First-principles data

Crystal; Space group; Method; Remark; Result
Cu2CdSnO4; C2, No. 5; r2SCAN+rVV10; -; "589 nm reflectivity 26.37 %; optical constant n at 589 nm 1.783; extinction coefficient at 589 nm 1.393; optical constant n at 193 nm 1.332; extinction coefficient at 193 nm 1.152"
Ba2SrY3Ag3Al3; Imm2; PBEsol; -; ΔHf -0.13 eV atom⁻¹
Zr6TiV3Ag2; I4mm; MACE-MPA-0 (machine-learned potential); -; V/N 19.4 Å^3/atom
Mn5Fe2Ni3; P4/mmm; OFR2; doubtful: it includes the strain energy of another functional's geometry; ΔHf -0.02 eV atom⁻¹